Simulation summary

Formula & Symmetry & Case & Method & Remark & Net spin moment of the cell [μB] & Largest spin moment on one atom [μB] \\
\hline
Na2LiRhH6 & P-3m1 & Ca substituting for Na, 1 in 6 & r2SCAN+rVV10 & doubtful & 0.000 & 0.000 \\